Simulation summary

gaseous BMe(OtBu), name: (tert-butoxo)(methyl)boron / ωB97M-V//ωB97X-D3(BJ) / RMS radius of the orbital vacated by vertical ionization 1.6 angstrom
gaseous GaCl(AsH3), name: (arsine)chlorogallium / ωB97M-V//ωB97X-D3(BJ) / RMS radius of the orbital vacated by vertical ionization 2.2 angstrom
gaseous GaMePh, name: methyl(phenyl)gallium / ωB97M-V//ωB97X-D3(BJ) / RMS radius of the orbital vacated by vertical ionization 1.9 angstrom
gaseous GaMe(CF3), name: methyl(trifluoromethyl)gallium / ωB97M-V//ωB97X-D3(BJ) / RMS radius of the orbital vacated by vertical ionization 1.8 angstrom
gaseous Rh(CO)3(NO), name: tricarbonyl(nitrosyl)rhodium / ωB97M-V//ωB97X-D3(BJ) / RMS radius of the orbital vacated by vertical ionization 1.8 angstrom
gaseous Al(SiCl3)Cl2, name: dichloro(trichlorosilyl)aluminium / ωB97M-V//ωB97X-D3(BJ) / RMS radius of the orbital vacated by vertical ionization 2.4 angstrom
gaseous Si(SiMe3)Cl3, name: trichloro(trimethylsilyl)silane / ωB97M-V//ωB97X-D3(BJ) / RMS radius of the orbital vacated by vertical ionization 2.3 angstrom
gaseous RuI(CO)4, name: tetracarbonyliodoruthenium / ωB97M-V//ωB97X-D3(BJ) / RMS radius of the orbital vacated by vertical ionization 2.0 angstrom